DFT results

Q: What does RPBE on r2SCAN+rVV10 geometries give for one In atom on free-standing monolayer 1T-SnS2 with two S vacancies, one in each face and as close as they can be (remark: the same calculation in r2SCAN+rVV10 missed its lab check)?
A: The adsorption energy at the most stable site, relative to the isolated atom (positive = bound) is 1.66 eV, the relative energy of the permeation transition state (reference: isolated atom) is 0.25 eV, the relative energy of the deepest site (zero: adatom on pristine sheet) is 0.14 eV and the relative energy of the pass-through transition state (zero: adatom on pristine sheet) is 2.04 eV.

Q: What does RPBE on rescaled r2SCAN geometries give for the substitutional-interstitial Rh-O pair (Rh on the Cu site) in copper [Fm-3m] (cell with 108 lattice sites, defect–defect distance 3.06 Å, 3 bridging host atoms, O 6-fold coordinated to Cu) (remark: not checked against measurements)?
A: The binding energy E_b (positive values indicate an attractive interaction) is -0.065 eV.

Q: What does rev-vdW-DF2 on r2SCAN+rVV10 geometries give for one Au atom on suspended single-layer 1H-MoSe2 with a vacancy cluster of one Mo plus three nearest-neighbour Se atoms, cut from the top face (remark: the same calculation in r2SCAN+rVV10 missed its lab check)?
A: The adsorption energy at the most stable site, relative to the isolated atom (positive = bound) is 3.29 eV, the relative energy of the permeation transition state (reference: isolated atom) is -2.82 eV, the relative energy of the deepest site (zero: adatom on pristine sheet) is -2.35 eV and the relative energy of the pass-through transition state (zero: adatom on pristine sheet) is -1.88 eV.

Q: What does r2SCAN+rVV10 give for a single hydrogen atom on a suspended single-layer 1H-WS2 membrane with one sulfur atom missing from its upper side (remark: barely checked against measurements)?
A: The adsorption energy at the most favorable site (isolated-atom reference, positive if exothermic) is 2.50 eV and the energy relative to ½ H2 (at its deepest site) is -0.17 eV.

Task: estimate the RPBE on r2SCAN+rVV10 geometries result for single K atom on S-deficient freestanding monolayer 1T-TiS2, one S atom removed from the top surface (remark: the same calculation in r2SCAN+rVV10 missed its lab check).
Answer: adsorption energy at the most stable site, relative to the isolated atom (positive = bound) 2.79 eV, relative energy of the permeation transition state (reference: isolated atom) 1.82 eV, relative energy of the deepest site (zero: adatom on pristine sheet) 0.10 eV and relative energy of the pass-through transition state (zero: adatom on pristine sheet) 4.70 eV

Task: estimate the HSE06+rVV10 on r2SCAN+rVV10 geometries result for one Rh atom on suspended single-layer 1H-MoS2 with a vacancy cluster of one Mo plus its six nearest-neighbour S atoms (remark: the same calculation in r2SCAN+rVV10 missed its lab check; includes a lasting relaxation of the sheet; the empty opening is metastable).
Answer: adsorption energy at the most stable site, relative to the isolated atom (positive = bound) 6.65 eV and relative energy of the deepest site (zero: adatom on pristine sheet) -4.01 eV

Q: What does rev-vdW-DF2 on r2SCAN+rVV10 geometries give for one Ti atom on free-standing single-layer 1H-MoS2 with 2 S vacancies at nearest separation across the two faces, at +4% (tensile) biaxial strain (remark: the same calculation in r2SCAN+rVV10 missed its lab check)?
A: The adsorption energy at the most stable site, relative to the isolated atom (positive = bound) is 5.78 eV, the relative energy of the permeation transition state (reference: isolated atom) is -3.96 eV, the relative energy of the deepest site (zero: adatom on pristine sheet) is -2.87 eV and the relative energy of the pass-through transition state (zero: adatom on pristine sheet) is -1.05 eV.

Task: estimate the RPBE on r2SCAN+rVV10 geometries result for one Sn atom on free-standing monolayer h-BN with a single B vacancy whose 3 rim atoms are replaced by O (remark: the same calculation in r2SCAN+rVV10 missed its lab check).
Answer: adsorption energy at the most stable site, relative to the isolated atom (positive = bound) 0.03 eV, relative energy of the permeation transition state (reference: isolated atom) 4.51 eV, relative energy of the deepest site (zero: adatom on pristine sheet) 0.02 eV and relative energy of the pass-through transition state (zero: adatom on pristine sheet) 4.55 eV

Task: estimate the PBEsol on rescaled r2SCAN geometries result for the Ru-Ru pair (Ru on Al's site) in Al [Fm-3m] (108-site supercell, 4.03 Å apart, on lattice sites 3.99 Å apart, sharing 4 host neighbours) (remark: the same calculation in r2SCAN missed its lab check on indium's pairs in Cu and Ag; takes r2SCAN's k-mesh correction, which is too large for this functional; the interaction reaches far, so further shells and periodic images may matter; may not be converged with the k-mesh).
Answer: binding energy E_b (positive values indicate an attractive interaction) 0.115 eV

Task: estimate the HSE06+rVV10 on r2SCAN+rVV10 geometries result for one Al atom on free-standing monolayer h-BN with a single N vacancy (remark: the same calculation in r2SCAN+rVV10 missed its lab check).
Answer: adsorption energy at the most stable site, relative to the isolated atom (positive = bound) 2.39 eV, relative energy of the permeation transition state (reference: isolated atom) 0.25 eV, relative energy of the deepest site (zero: adatom on pristine sheet) -2.06 eV and relative energy of the pass-through transition state (zero: adatom on pristine sheet) 0.57 eV

Task: estimate the rev-vdW-DF2 on r2SCAN+rVV10 geometries result for one Ca atom on free-standing monolayer 1H-WS2 with one W vacancy (remark: the same calculation in r2SCAN+rVV10 missed its lab check).
Answer: adsorption energy at the most stable site, relative to the isolated atom (positive = bound) 5.73 eV, relative energy of the permeation transition state (reference: isolated atom) -3.92 eV, relative energy of the deepest site (zero: adatom on pristine sheet) -4.87 eV and relative energy of the pass-through transition state (zero: adatom on pristine sheet) -3.05 eV

Task: estimate the HSE06+rVV10 on r2SCAN+rVV10 geometries result for one Mo atom on free-standing monolayer 1H-MoSe2 with a vacancy of one Mo and three of its Se neighbours (cut from the upper face) (remark: the same calculation in r2SCAN+rVV10 missed its lab check).
Answer: adsorption energy at the most stable site, relative to the isolated atom (positive = bound) 6.47 eV and relative energy of the deepest site (zero: adatom on pristine sheet) -5.46 eV

Q: What does RPBE on r2SCAN+rVV10 geometries give for individual Mn atom on a free-standing graphene membrane with one C vacancy, its 3 undercoordinated neighbours replaced by N (remark: the same calculation in r2SCAN+rVV10 missed its lab check)?
A: The adsorption energy at the most stable site, relative to the isolated atom (positive = bound) is 3.31 eV, the relative energy of the permeation transition state (reference: isolated atom) is -1.26 eV, the relative energy of the deepest site (zero: adatom on pristine sheet) is -3.55 eV and the relative energy of the pass-through transition state (zero: adatom on pristine sheet) is -1.49 eV.

Q: What does HSE06+rVV10 on r2SCAN+rVV10 geometries give for Y (single atom) / free-standing pristine 1L 1T-PtSe2 (remark: the same calculation in r2SCAN+rVV10 missed its lab check)?
A: The adsorption energy at the most stable site, relative to the isolated atom (positive = bound) is 6.05 eV.

Q: What does rev-vdW-DF2 on r2SCAN+rVV10 geometries give for one Cr atom on suspended single-layer 1H-MoS2 with a vacancy cluster of one Mo plus its six nearest-neighbour S atoms (remark: the same calculation in r2SCAN+rVV10 missed its lab check; the empty opening is metastable)?
A: The adsorption energy at the most stable site, relative to the isolated atom (positive = bound) is 5.21 eV and the relative energy of the deepest site (zero: adatom on pristine sheet) is -3.83 eV.

Task: estimate the rev-vdW-DF2 on r2SCAN+rVV10 geometries result for single Cs atom on freestanding monolayer 1H-MoS2 with an O_S substitutional defect in the upper face (remark: the same calculation in r2SCAN+rVV10 missed its lab check).
Answer: adsorption energy at the most stable site, relative to the isolated atom (positive = bound) 2.34 eV, relative energy of the permeation transition state (reference: isolated atom) 10.68 eV, relative energy of the deepest site (zero: adatom on pristine sheet) -0.50 eV and relative energy of the pass-through transition state (zero: adatom on pristine sheet) 12.53 eV

Q: What does RPBE on r2SCAN+rVV10 geometries give for one cobalt atom on free-standing monolayer 1H-MoSe2 with one molybdenum vacancy (remark: the same calculation in r2SCAN+rVV10 missed its lab check)?
A: The adsorption energy at the most stable site, relative to the isolated atom (positive = bound) is 6.90 eV and the relative energy of the deepest site (zero: adatom on pristine sheet) is -5.32 eV.

Q: What does r2SCAN+rVV10 give for Sb (single atom) / free-standing pristine 1L 1T-PtS2 (remark: this method missed its lab check; may not be converged)?
A: The adsorption energy at the most stable site, relative to the isolated atom (positive = bound) is 0.94 eV, the relative energy of the permeation transition state (reference: isolated atom) is 2.07 eV, the energy relative to bulk Sb at its deepest site is 1.85 eV and the transition-state energy for passing through the sheet, relative to bulk Sb is 4.86 eV.

Q: What does PBEsol on rescaled r2SCAN geometries give for a pair of Ti atoms, each substituting for Al, in copper dialuminide [I4/mcm] (θ phase structure, 96-site supercell, 5.04 Å apart, on lattice sites 4.74 Å apart, sharing 1 host neighbour) (remark: not checked against measurements; may not be converged with the k-mesh)?
A: The binding energy E_b (positive values indicate an attractive interaction) is 0.005 eV.

Task: estimate the HSE06+rVV10 on r2SCAN+rVV10 geometries result for Fe (single atom) / free-standing pristine 1L 1T-HfS2 (remark: the same calculation in r2SCAN+rVV10 missed its lab check).
Answer: adsorption energy at the most stable site, relative to the isolated atom (positive = bound) 2.69 eV

Task: estimate the RPBE on rescaled r2SCAN geometries result for the interstitial-interstitial H–N complex in tantalum [Im-3m] (108-site cell, d(H–N) = 3.74 Å, 1 host neighbor in common, CN(H–Ta) = 4, CN(N–Ta) = 6) (remark: not checked against measurements).
Answer: binding energy E_b (positive values indicate an attractive interaction) 0.026 eV

Task: estimate the r2SCAN+rVV10 result for Ag adatom on free-standing single-layer hexagonal BN with a four-atom vacancy (one N plus its three nearest neighbours) and 6 O-substituted rim atoms (remark: this method missed its lab check).
Answer: adsorption energy at the most stable site, relative to the isolated atom (positive = bound) 0.45 eV, relative energy of the permeation transition state (reference: isolated atom) 0.36 eV, energy relative to bulk Ag at its deepest site 2.72 eV, transition-state energy for passing through the sheet, relative to bulk Ag 3.53 eV, relative energy of the deepest site (zero: adatom on pristine sheet) -0.15 eV and relative energy of the pass-through transition state (zero: adatom on pristine sheet) 0.66 eV

Task: estimate the rev-vdW-DF2 on r2SCAN+rVV10 geometries result for one Cu atom on free-standing pristine monolayer h-BN (remark: the same calculation in r2SCAN+rVV10 missed its lab check).
Answer: adsorption energy at the most stable site, relative to the isolated atom (positive = bound) 0.35 eV and relative energy of the permeation transition state (reference: isolated atom) 6.16 eV

Q: What does RPBE on r2SCAN+rVV10 geometries give for lone Y atom on a substrate-free h-BN monolayer having a single vacancy at an N site (remark: the same calculation in r2SCAN+rVV10 missed its lab check)?
A: The adsorption energy at the most stable site, relative to the isolated atom (positive = bound) is 1.83 eV and the relative energy of the deepest site (zero: adatom on pristine sheet) is -1.88 eV.